With r2SCAN ΔSCF, we obtain for the metal atom (of those within 4 Å) whose 1s level changes most at an O vacancy (charge +2) in In-Ga-Zn oxide (amorphous, 1:4:1 metal atomic ratio) (remark: not checked against measurements; a learned potential made the glass; most sites include a lasting rearrangement of the glass) a scatter (1σ) of the core-level Ga 2p binding-energy shift (over 21 sites where that is Ga) of 0.42 eV and a scatter (1σ) of the core-level Zn 2p binding-energy shift (over 8 sites where that is Zn) of 0.39 eV.
With r2SCAN ΔSCF, we obtain for the metal atom (of those within 4 Å) whose 1s level changes most at interstitial H (charge +1) in In-Ga-Zn oxide (amorphous, 2:1:1 metal atomic ratio) (remark: not checked against measurements; a learned potential made the glass; some sites include a lasting rearrangement of the glass) a scatter (1σ) of the core-level Ga 2p binding-energy shift (over 7 sites where that is Ga) of 0.29 eV and a scatter (1σ) of the core-level In 3d binding-energy shift (over 19 sites where that is In) of 0.29 eV.